{"compound": "Lu4N2TeSSe", "space_group": "Cm", "method": "DFT (PBEsol)", "remark": "doubtful", "static dielectric constant": 17.0}
{"compound": "Hg5Pb3S6Se2", "space_group": "P3m1", "method": "SG4", "calculated VBM–CBM gap [eV]": 0.00}
{"compound": "Ta2MoO8", "space_group": "Cmm2", "method": "HSE12", "calculated direct band gap [eV]": 3.159}
{"compound": "Ca5AsP7", "space_group": "Cm", "method": "r2SCAN meta-GGA", "remark": "without LO-TO splitting", "highest-frequency Γ mode without LO–TO splitting [cm⁻¹]": 464}